First-principles data

r2SCAN+rVV10 with dielectric-dependent hybrid r2SCAN band edges predicts that the CuAlTe₂(110)/AlSb(110) heterojunction has a hole barrier from CuAlTe₂ into AlSb of -0.22 eV. r2SCAN+rVV10 with dielectric-dependent hybrid r2SCAN band edges predicts that I-42d ZnGeP2(110) on I-42d CuAlSe2(110) (remark: not checked against measurements) has a hole barrier from ZnGeP₂ into CuAlSe₂ of 0.34 eV and an electron barrier from CuAlSe₂ into ZnGeP₂ of -0.34 eV. r2SCAN+rVV10 with HSE06 band edges gives the ScF₃(110)/Bi₂TeO₅(100) heterojunction a hole barrier from ScF₃ into Bi₂TeO₅ of -3.48 eV and an electron barrier from Bi₂TeO₅ into ScF₃ of 2.23 eV. r2SCAN+rVV10 with HSE06 band edges gives the Al₄CO₄(010)/monoclinic Al₂O₃(100) heterojunction a hole barrier from Al₄CO₄ into Al₂O₃ of -0.09 eV and an electron barrier from Al₂O₃ into Al₄CO₄ of -1.52 eV. r2SCAN+rVV10 with HSE06 band edges predicts that the tetragonal BaTiO₃(110)/Ba₂ZrO₄(001) heterojunction has a hole barrier from BaTiO₃ into Ba₂ZrO₄ of -1.02 eV and an electron barrier from Ba₂ZrO₄ into BaTiO₃ of -2.34 eV. r2SCAN+rVV10 with HSE06 band edges gives the ZnO(11-20)/TiO₂(112) [I4₁/amd] heterojunction a hole barrier from ZnO into TiO₂ of 0.35 eV and an electron barrier from TiO₂ into ZnO of -0.72 eV. When the interface of TiO2 with ZnO is measured, the valence band offset is 0.06 eV (ZnO's edge is the higher, nanostructure, ZnO nanosheets on rutile TiO2 nanowires, XPS) and the conduction band offset is 0.1 eV (ZnO's edge is the higher, nanostructure, ZnO nanosheets on rutile TiO2 nanowires, XPS and optical gaps). r2SCAN+rVV10 with HSE06 band edges predicts that the Bi₄Si₃O₁₂(110)/ferroelectric orthorhombic ZrO₂(110) heterojunction has a hole barrier from Bi₄Si₃O₁₂ into ZrO₂ of 1.45 eV. r2SCAN+rVV10 with HSE06 band edges gives the RbLaSe₂(10-14)/Ca₃PN(110) heterojunction a hole barrier from RbLaSe₂ into Ca₃PN of -2.68 eV and an electron barrier from Ca₃PN into RbLaSe₂ of -1.43 eV. r2SCAN+rVV10 with HSE06 band edges predicts that F-43m AlAs(100) on I-42d MgGeP2(001), fit 2 (remark: not checked against measurements) has a hole barrier from AlAs into MgGeP₂ of 0.12 eV and an electron barrier from MgGeP₂ into AlAs of 0.02 eV. r2SCAN+rVV10 with HSE06 band edges predicts that P3121 AlAsO4(01-12) on P213 OsSi(100) has a hole barrier from AlAsO₄ into OsSi of -3.78 eV and an electron barrier from OsSi into AlAsO₄ of 1.66 eV. r2SCAN+rVV10 with HSE06 band edges gives the AlAs(110)/ZnGa₂O₄(110) heterojunction a hole barrier from AlAs into ZnGa₂O₄ of 2.78 eV and an electron barrier from ZnGa₂O₄ into AlAs of 0.34 eV. r2SCAN+rVV10 with HSE06 band edges predicts that the cubic GaN(110)/SiC(110) [F-43m] heterojunction has a hole barrier from GaN into SiC of -0.87 eV. In experiments on the interface of SiC with GaN, the valence band offset is 1.02 eV (in size, on 6H-SiC, type-II). r2SCAN+rVV10 with HSE06 band edges predicts that the MgGeP₂(100)/SiO₂(110) [I-42d] heterojunction has a hole barrier from MgGeP₂ into SiO₂ of 3.76 eV and an electron barrier from SiO₂ into MgGeP₂ of -1.98 eV. HSE06 predicts that I-42d ZnGeAs2(100) on F-43m GaAs(100), fit 2 (remark: not checked against measurements) has a hole barrier from ZnGeAs₂ into GaAs of 0.10 eV and an electron barrier from GaAs into ZnGeAs₂ of -0.19 eV. r2SCAN+rVV10 with HSE06 band edges gives Fm-3m Mg2Si(110) on P42/nmc HfO2(100) a hole barrier from Mg₂Si into HfO₂ of 4.74 eV and an electron barrier from HfO₂ into Mg₂Si of -1.03 eV. r2SCAN+rVV10 with HSE06 band edges gives the MgSe₂(110)/PtS₂(0001) heterojunction a hole barrier from MgSe₂ into PtS₂ of -0.28 eV and an electron barrier from PtS₂ into MgSe₂ of 1.18 eV. r2SCAN+rVV10 with HSE06 band edges gives Pa-3 SrN2O6(111) on R3m InSe(0001) a hole barrier from SrN₂O₆ into InSe of -4.22 eV and an electron barrier from InSe into SrN₂O₆ of 0.44 eV. r2SCAN+rVV10 with HSE06 band edges gives the Gd₂Ti₂O₇(100)/MgSiN₂(010) heterojunction (remark: 4f levels left out) a hole barrier from Gd₂Ti₂O₇ into MgSiN₂ of -1.99 eV and an electron barrier from MgSiN₂ into Gd₂Ti₂O₇ of -3.09 eV. r2SCAN+rVV10 with HSE06 band edges predicts that R-3m KNdTe2(10-11) on I-42m Cu2CdGeTe4(110) (remark: 4f levels left out) has a hole barrier from KNdTe₂ into Cu₂CdGeTe₄ of -0.16 eV and an electron barrier from Cu₂CdGeTe₄ into KNdTe₂ of 0.91 eV. r2SCAN+rVV10 with HSE06 band edges gives the AgSbF₆(100)/AlN(10-10) heterojunction a hole barrier from AgSbF₆ into AlN of -2.25 eV and an electron barrier from AlN into AgSbF₆ of -4.55 eV. r2SCAN+rVV10 with HSE06 band edges gives the BaTe₃(001)/Cu₂WS₄(001) heterojunction a hole barrier from BaTe₃ into Cu₂WS₄ of 0.12 eV and an electron barrier from Cu₂WS₄ into BaTe₃ of -0.80 eV. r2SCAN+rVV10 with dielectric-dependent hybrid r2SCAN band edges gives the AgGaTe₂(110)/InAs(110) heterojunction (remark: not checked against measurements) a hole barrier from AgGaTe₂ into InAs of 0.03 eV and an electron barrier from InAs into AgGaTe₂ of 0.90 eV. r2SCAN+rVV10 with HSE06 band edges predicts that the CaSb₂O₆(11-20)/B(10-11) heterojunction has a hole barrier from CaSb₂O₆ into B of -3.49 eV and an electron barrier from B into CaSb₂O₆ of -0.73 eV. r2SCAN+rVV10 with HSE06 band edges predicts that the trigonal GeO₂(10-10)/PbZrO₃(011) heterojunction has a hole barrier from GeO₂ into PbZrO₃ of -1.84 eV and an electron barrier from PbZrO₃ into GeO₂ of 0.06 eV.